Calculated properties

According to HISS, interstitial H near the interface of Al2SiO5 on GaN(0001) (3.9 Å into the GaN from interface 1, the Ga face, (0001), of GaN against Al2SiO5, bonded to 1 N at charge +1, bonded to 3 Ga at charge -1) (remark: one site in one model; a metastable level in HSE06; the H stays a proton, with its electrons on the stack's own atoms; the same calculation in HSE06 missed its lab check) has an ε(+1/0) − E_VBM, GaN of 4.00 eV.

According to HSE06 on r2SCAN+rVV10 geometries, Pca2₁ HfO2 with 3.12% Be on cation sites, compensated by vacancies on 1.56% of O sites (clamped to the polar phase's (001) plane at +2% biaxial strain, in its own lowest orientation, one quasi-random Hf31BeO63 cell) (remark: not checked against measurements) has an energy relative to the polar orthorhombic Pca2_1 film of -4.5 meV per formula unit.

At the r2SCAN molecular dynamics level, one impact of a neutral 35 eV Ar atom on clean TiN(100) (incident along the normal, aimed at a point 0.1 Å from the highest Ti atom, on a line that passes 0.10 Å from Ti 0.2 Å below the top and 0.10 Å from N 2.2 Å below the top, slab at 0 K, depths below the host's highest atom, negative above it) (remark: one trajectory, not a mean) shows a projectile dNN (t = 37.7 fs) of 2.49 angstrom, a projectile dNN (t = 55.4 fs) of 3.02 angstrom, a projectile dNN (t = 71.8 fs) of 3.23 angstrom, a projectile dNN (t = 88.1 fs) of 3.69 angstrom, a projectile dNN (t = 104.8 fs) of 4.40 angstrom and a projectile dNN (t = 119.7 fs) of 4.62 angstrom.

At the transition-state theory on r2SCAN+rVV10 level, the reaction O-H* + AsCl3 → O-AsCl2* + HCl (first ligand exchange) on (101)-oriented alpha-cristobalite SiO2 with a silanol number of 4.9 OH/nm2 (all single silanols) (1.63 nm² cell) (remark: this method missed its lab check on barriers) shows a log10 of the barrier-crossing rate in s⁻¹ per vacant site from the gas phase at 100 °C and 1 Torr of -4.8, a log10 of the barrier-crossing rate in s⁻¹ per vacant site from the gas phase at 200 °C and 1 Torr of -3.7, a log10 of the barrier-crossing rate in s⁻¹ per vacant site from the gas phase at 300 °C and 1 Torr of -3.0, a log10 of the barrier-crossing rate in s⁻¹ per vacant site from the gas phase at 400 °C and 1 Torr of -2.5, a log10(kf/s⁻¹) at 100 °C starting from the adsorbed pre-reaction complex of -0.2 and a log10(kf/s⁻¹) at 200 °C starting from the adsorbed pre-reaction complex of 2.3.

According to DD-PBE0 on HSE06 geometries, Tc at the Al position (Tc_Al) in corundum (Al2O3) (charge 0, spin 1, about C1 symmetry, nucleus: Tc with 6 O at 2.00 to 2.06 Å, part of the defect and with the most spin) (remark: not checked against measurements) has an eQV_zz/h for the technetium-99 nucleus of -57.2 MHz.

At the r2SCAN+rVV10 with HSE06 band edges + a hydrogenic model with r2SCAN's band mass level, Na at an interstitial site (Na_i) in rocksalt PbSe (space group Fm-3m) (in the growth that favours it most, with chemical potentials relative to the elements of -1.21 eV for Na) (remark: a lower state may be missing; not checked against measurements) shows a formation energy E_f of the defect with charge 0 for a Fermi level at the top of the valence band of 1.27 eV.

According to HSE06 on r2SCAN geometries, a Ga atom (bonded to 4 O; 3.36 Å from the defect) at an O vacancy with one H 2.2 Å away (charge -1; as H on metal; the missing O was bonded to 3 In and 1 Ga; the metals nearest to the vacant site are Ga at 1.6 Å, In at 2.2 Å, In at 2.5 Å, In at 2.5 Å and Ga at 3.4 Å) in non-crystalline In–Ga–Zn oxide with [In]:[Ga]:[Zn] = 2:1:2 (remark: such values missed their lab check; a learned potential made the glass; it may ionize in a larger cell; metals trap two of the electrons, and in HSE06 such forms are almost never as stable as charge +1) has a quadrupole interaction constant C_Q of the ⁷¹Ga nucleus of 16.2 MHz.

At the PBEsol at r2SCAN's lattice level, the F-N pair (F_O–N_O) in tetragonal rutile SnO2 (charge 0, C2v symmetry, local vibrational mode: the 3rd highest of 3, in a phonon gap) (remark: its lab check passed, but had no case like this) shows a harmonic wavenumber ν̃ of 414 cm^-1.

According to HSE06 ΔSCF on r2SCAN+rVV10 geometries, a surface O atom (bonded to 2 Ta, and to Hf of the adsorbate; 1.9 Å below the adsorbate-free surface's top heavy atom) beside the adsorbed product of the step O-H* + O-Hf(NEtMe)3* → (O)2Hf(NEtMe)2* + HNEtMe (earlier: Hf(NEtMe)4 binds at O-H and loses NEtMe as HNEtMe) on amorphous Ta2O5 with 4.7 OH groups/nm² (coverage 0.79 per nm²) (remark: its lab check passed, but had no case like this; one small patch, and a learned potential made the glass; the surface is metastable, as it has a lower form; the product may have lower forms) has an O 1s binding energy (referenced to the vacuum level of the adsorbate-free surface, calibrated to one measured line) of 535.19 eV and a ΔEB(O 1s) relative to the substrate line of -0.12 eV.

According to r2SCAN + transition-state theory with a kT/h prefactor, an N(Si)2 dangling-bond defect near the Si(001)/Si3N4 interface (1.6 Å into the amorphous Si3N4 from interface 1, total charge +1, reaction: N-H → bare N + H in a nearby bond) (remark: one path at one site in one model; the bonds that change differ from those named; a carrier stays in the bands, so the reacting atoms have another charge; not checked against measurements) has a base-10 logarithm of the zero-point-corrected forward rate in s⁻¹ at 125 °C of -13.7 and a base-10 logarithm of the zero-point-corrected forward rate in s⁻¹ at 400 °C of -2.6.

According to HSE06+D3(BJ), interstitial oxygen close to the interface of a-SiO2 on 1L MoS2 (0.2 Å into the monolayer MoS2 from interface 1, bonded to 1 S at charge 0, bonded to 1 S at charge -2) (remark: one site in one model) has a total spin magnetic moment (q = 0) of 0.00 μB, a minimum bond length at the O atom (O–S bond), charge state 0 of 1.475 angstrom and a partial charge of the oxygen atom from intrinsic atomic orbitals, charge state 0 of -0.86 e.

At the r²SCAN level, Cr at the In position (Cr_In) in zincblende InP (net spin 2 μB at charge +1 and 3 μB at charge 0) (remark: may be a broken-symmetry spin state; such values missed their lab check) shows a reorganisation energy λ for q = +1, starting at the q = 0 equilibrium geometry of 0.18 eV, a Huang–Rhys factor for lattice relaxation after the charge-state change 0 → +1, evaluated in charge state +1 of 10, an effective phonon energy ħΩ in charge state +1, along the +1/0 configuration coordinate of 15 meV, a reorganisation energy λ for q = 0, starting at the q = +1 equilibrium geometry of 0.19 eV, a Huang–Rhys factor for lattice relaxation after the charge-state change +1 → 0, evaluated in charge state 0 of 11 and an effective phonon energy ħΩ in charge state 0, along the +1/0 configuration coordinate of 16 meV.

According to RPBE on r2SCAN geometries, a single interstitial Re atom in a-Ru72B28 (relaxed from the largest voids, mean over sites) (remark: the same calculation in r2SCAN missed its lab check; a learned potential made the glass; single hops understate the barrier to diffusion) has an activation energy of the lowest-barrier elementary jump of 1.71 eV.

At the rev-vdW-DF2 level, SiH2I2 adsorbed on Cl-precovered (8.7 nm⁻²) Si-terminated NiSi2(111) (1.15 nm² cell) (remark: the surface itself rearranges) shows a largest I-Si bond length inside the adsorbate of 2.46 angstrom and a largest Si-H bond length inside the adsorbate of 1.49 angstrom.

At the r2SCAN+rVV10//rev-vdW-DF2 level, cyclo[CCHCH2CHCCHCH2CH]* → cyclo[CCCH2CHCCHCH2CH]* + H* on Pt(111) (remark: the same calculation in rev-vdW-DF2 missed its lab check) shows an activation energy from the adsorbed reactant of 0.94 eV.

At the r²SCAN level, vacancy-mediated migration of Ca in orthorhombic RhSi (space group Pnma) (on Si's site, paired with a vacancy of Si, axes b < a < c) shows a QTAIM charge of Ca in the ground-state configuration of 1.33 e, a magnetic moment of Ca in the lowest-energy state of 0 μB, a relaxation volume in the lowest-energy state of 5.1 Å³, a minimum Ca-Rh distance in the ground state of 2.63 angstrom and a minimum Ca-Si distance in the ground state of 3.09 angstrom.

At the r2SCAN on HSE06 geometries level, the P-Ti pair (P_Si–Ti_Si) in β-Si3N4 (charge -2, spin 1/2, about C1 symmetry) shows a net spin magnetization summed over all N sites of 0.11 electrons, a net spin magnetization summed over all P sites of 0.01 electrons, a net spin magnetization summed over all Si sites of 0.08 electrons and a net spin magnetization summed over all Ti sites of 0.80 electrons.

According to G0W0@ωB97X-D3(BJ)//ωB97X-D3(BJ), gaseous GaMe2(OCH2CF3) (name: dimethyl(2,2,2-trifluoroethoxo)gallium) (remark: not checked against measurements) has a BE of occupied level 20 (levels counted from the highest, degeneracies grouped) of 26.2 eV, a BE of occupied level 21 (levels counted from the highest, degeneracies grouped) of 30.8 eV, a BE of occupied level 22 (levels counted from the highest, degeneracies grouped) of 38.0 eV and a BE of occupied level 23 (levels counted from the highest, degeneracies grouped) of 40.7 eV.

According to LAK on r2SCAN geometries, a Zn atom (bonded to 4 O; 3.38 Å from the defect) at interstitial H (charge +1; as a hydroxyl; nearest metals Ga at 2.3 Å, Ga at 2.4 Å, Zn at 2.5 Å, Zn at 2.9 Å and Ga at 3.1 Å) in amorphous In-Ga-Zn oxide (In:Ga:Zn = 1:3:2) (remark: such values missed their lab check; a learned potential made the glass; includes a lasting rearrangement of the glass) has an electric quadrupole interaction constant C_Q(⁶⁷Zn) of -18.4 MHz.

At the ωB97M-V//ωB97X-D3(BJ) level, the gas-phase dissociation Mo(vtms)(CO)4⁺ → Mo(CO)4 + SiMe3(vinyl)⁺ (vtms: vinyltrimethylsilane) (remark: not checked against measurements; far from the other functionals; a structure keeps a stray imaginary mode) shows a 0 K dissociation energy of 3.61 eV.

According to GGA-PBEsol, Pca2₁ Hf0.5Zr0.5O2 with 12.5% Gd on cation sites, compensated by vacancies on 3.12% of O sites ((111) film at +2% biaxial strain, one quasi-random Hf14Zr14Gd4O62 cell, uniform polarization reversal with oxygen crossing the cation planes, through Pbcm) (remark: not checked against measurements; the polar phase is strongly distorted) has a transition-state energy for polarization switching, relative to the initial polar state of 176.3 meV per formula unit, a total energy change on polarization reversal with the dopant configuration frozen of 20.3 meV per formula unit and a Ps along c (ΔP/2) of 73.9 μC/cm².

At the optB88-vdW//rev-vdW-DF2 level, the SiH(CH3)3* → Si(CH3)3* + H* step on iridium(111) carrying 2.5 preadsorbed N,N'-dimethylacetamidinate (Me-amd) ligands per nm² (1.61 nm² cell, Me-amd: N,N'-dimethylacetamidinate) (remark: the same calculation in rev-vdW-DF2 missed its lab check on clean surfaces' barriers; the path may rise further; only an estimate, as no saddle converged) shows an activation energy from the adsorbed reactant of 0.06 eV and an ETS relative to the gas-phase reactant of -0.73 eV.

According to ωB97M-V//ωB97X-D3(BJ), the gas-phase dissociation CoCp(vtms)⁺ → Co(vtms)⁺ (rearranged) + Cp (vtms: vinyltrimethylsilane) (remark: not checked against measurements; a ground state's spin is unsure) has a 0 K dissociation energy of 3.00 eV.

According to ωB97M-V/SMD//B3LYP-D4, the breaking of the Si-O bond of Si(OH)3-OH with NH3 as the aqueous etchant (3 further explicit waters, etchant at 1 mol/L, associative path) (remark: this method missed its lab check) has a gas-phase electronic contribution to the activation free energy at 25 °C of 7.5 kJ/mol.

At the PBEsol on HSE06 geometries level, the Ta-Y pair (Ta_Hf–Y_Hf) in monoclinic HfO2 (space group P21/c) (charge -1, spin 1/2, about C1 symmetry, nucleus: Ta with 7 O at 2.00 to 2.24 Å, part of the defect and with the most spin) (remark: transition-metal guests' couplings missed their lab check; the orbital term is left out, and may be large; the isotropic part lacks core polarization) shows an A_dip(¹⁸¹Ta) (A∥ = A_iso + 2A_dip) of -61.4 MHz.

According to r²SCAN, Sb at the Σ13 (510)[001] symmetric tilt grain boundary in bcc Mo (substituting on the most open Mo site, one solute atom per 0.76 nm²) (remark: this method missed its lab check) has a solute binding energy relative to a substitutional site in bulk Mo, negative if bound of -1.10 eV.

At the transition-state theory on HSE06-D3(BJ)//r2SCAN+rVV10 level, the reaction BH2* → BH* + H* (decomposition of an adsorbed fragment; the group's H moves to a surface Si atom that is three or more bonds from its site, and its B atom bonds to a surface Si atom that is two bonds from its site) at the two atoms of one dimer (Si-BH2 and Si-H) on otherwise clean Si0.5Ge0.5(001)-2×1 with its in-plane lattice constant fixed to that of Si (strain −2.0%) (2.36 nm² cell) (remark: r2SCAN+rVV10 missed its lab check on barriers; a state with two lone dangling bonds may have a lower, spin-polarized form; one random arrangement of the alloy; the surface rearranged as it relaxed) shows a log₁₀ of the first-order rate constant for barrier crossing at 400 °C, in s⁻¹ of -3.0 and a log₁₀ of the first-order rate constant for barrier crossing at 600 °C, in s⁻¹ of 0.8.

At the ωB97M-V without VV10//ωB97X-D3(BJ) level, gaseous ScCp2Br (name: bromobis(cyclopentadienyl)scandium) (remark: not checked against measurements) shows a mean static electronic polarisability of 23.0 Å³.

According to PBEsol on r2SCAN geometries, a single interstitial Mo atom in a-Zn2SiO4 (charge 0, mean over cells) (remark: not checked against measurements; a learned potential made the glass; charge or spin leaves the guest in some cells; an electronic state is unsure; a saddle is unconfirmed; a lower path may be missing) has an activation barrier for moving 10 Å from the ground-state site of 2.87 eV.

According to harmonic transition-state theory on rev-vdW-DF2, the reaction Al(CH3)2Cl* → Al(CH3)2* + Cl* on Al-terminated θ-CuAl2(001) precovered with 2.2 Me-amd per nm² (1.83 nm² cell, Me-amd: N,N'-dimethylacetamidinate) (remark: this method missed its lab check on clean surfaces' barriers; the layer rearranges into a lower form than its reference; the layer has a lower arrangement that the search missed; counts from the reactant's rearranged layer; the top may be too high, as its layer is in a higher form than the reactant's; may be too fast, as any rise to the separated fragments isn't counted) has a log10 of the forward rate constant in s⁻¹ at 200 °C of 8.4, a log10 of the forward rate constant in s⁻¹ at 300 °C of 9.2 and a log10 of the forward rate constant in s⁻¹ at 400 °C of 9.7.

At the LDA level, rock salt GaN with Cr on 16.7% of the cation sites (stress-free, one quasi-random Ga40Cr8N48 cell) (remark: not checked against measurements; an electronic state is unsure) shows a lattice parameter a of 4.172 angstrom.

According to ωB97M-V//ωB97X-D3(BJ), dissociative electron attachment to Pt(NH2)(acetylacetonate) in the gas phase, giving Pt(NH2)⁻ + the neutral acetylacetonyl radical (acac: acetylacetonato) (remark: not checked against measurements) has a thermochemical threshold Eth(0 K) of 2.15 eV.